When tetrakis(ethylmethylamido)hafnium adsorbed on a full inhibitor layer of butanal (bound by butanal → C4H7O* + ½ H2; 3.8 per nm²), less one molecule per cell, on bare Ru(0001) surface (A = 1.57 nm² per cell) is calculated with r²SCAN+rVV10, the closest H···Ru contact, H of the molecule to Ru of the surface is 2.32 angstrom, the vertical distance of the precursor's Hf above the undisturbed layer's highest heavy atom is 1.8 angstrom and the net Bader charge on the adsorbed molecule is 0.04 e.